Calculated properties

RbP3O8 [No. 147] by r2SCAN shifted to the HSE06 gap -> ordinary refractive index at 589 nm 1.59, RI at 589 nm (along c) 1.61
Rb6OBr4 [No. 167] by r2SCAN+rVV10 shifted to the HSE06 gap -> ordinary refractive index at 589 nm 1.66, RI at 589 nm (along c) 1.67
CsMnZr6I14 [No. 64] by r2SCAN+rVV10 shifted to the HSE06 gap -> na(589 nm) 2.86, RI at 589 nm (along b) 2.83, RI at 589 nm (along c) 2.85
CaCrIrO6 [No. 163] by r2SCAN shifted to the HSE06 gap -> ordinary refractive index at 589 nm 2.19, RI at 589 nm (along c) 2.66
NaCeTe2 [No. 166] by r2SCAN+rVV10 shifted to the HSE06 gap -> ordinary refractive index at 589 nm 2.64, RI at 589 nm (along c) 2.47
cadmium telluride [No. 136] by r2SCAN shifted to the HSE06 gap+SOC -> ordinary refractive index at 589 nm 2.89, RI at 589 nm (along c) 2.92; vs experimental value: CdTe (F-43m): refractive index = 2.7 (at 3000 nm), refractive index = 2.69 (single crystal, typical value)
CaMg6ZnO8 [No. 123] by r2SCAN shifted to the HSE06 gap -> ordinary refractive index at 589 nm 1.80, RI at 589 nm (along c) 1.78
FeAlTeO6 [No. 163] by r2SCAN+U shifted to the HSE06 gap -> ordinary refractive index at 589 nm 2.10, RI at 589 nm (along c) 2.09
RbPt2Te3 [No. 166] by r2SCAN+rVV10 shifted to the HSE06 gap -> ordinary refractive index at 589 nm 4.04, RI at 589 nm (along c) 2.86
C10H16Cl4N6Pd [No. 2] by r2SCAN+rVV10 shifted to the HSE06 gap -> index of refraction at 589 nm for light polarized 29° from the c-axis 1.74, n(589 nm) at 36° from the a axis 1.91, n(589 nm) at 48° from the b axis 2.12
CsGa(SeO3)2 [No. 12] by r2SCAN shifted to the HSE06 gap -> n(589 nm) at 5° from the a axis 1.73, n (λ = 589 nm, E nearly ⊥ ab) 1.83, RI at 589 nm (along b) 1.84
AgBiPdSe3 [No. 19] by r2SCAN+rVV10 shifted to the HSE06 gap -> na(589 nm) 3.89, RI at 589 nm (along b) 3.98, RI at 589 nm (along c) 4.95
NaTlCu2F8 [I422] by r2SCAN shifted to the HSE06 gap -> ordinary refractive index at 589 nm 1.61, RI at 589 nm (along c) 1.65
Ba2Tb2Mn4O11 [No. 72] by r2SCAN+U shifted to the HSE06 gap -> na(589 nm) 2.39, RI at 589 nm (along b) 2.30, RI at 589 nm (along c) 2.26
LaS2 [Pnma] by r2SCAN shifted to the HSE06 gap -> na(589 nm) 3.13, RI at 589 nm (along b) 2.75, RI at 589 nm (along c) 2.91
K2NiZr2F12·6H2O [No. 14] by r2SCAN+U shifted to the HSE06 gap -> index of refraction at 589 nm for light polarized 47° from the c-axis 1.47, RI at 589 nm (along b) 1.48, n(589 nm) at 24° from the a axis 1.49